Task: estimate the DFT-HSE06 result for the Mg(Si)–Al(Si) complex in 4H-silicon carbide (P63mc) (4H polytype, charge 0, spin 3/2, on the hexagonal site of Si and the quasi-cubic site of Si, about Cs symmetry, nucleus: Si with 4 C at 1.85 to 1.89 Å, 3.84 Å from the atom with the most spin, mean of 4 alike) (remark: the isotropic part lacks core polarization).
Answer: ²⁹Si HFC Axx (principal value of smallest magnitude) 8.73 MHz, median-magnitude eigenvalue of A(²⁹Si) 9.78 MHz and ²⁹Si HF tensor principal value Aii (largest in magnitude) 10.1 MHz